{"formula": "AgBr3ClRb2", "sg": "Amm2, no. 38", "case": "point defect V_Rb⁰, 28-atom cell, from the pure elements", "xc": "AM05", "formation energy [eV]": 4.24}